Calculated properties

Formula; Space group; Functional; Calculated band gap [eV]
BaAg2GaSe4; I-42m; hybrid DFT (HSE06); 0.00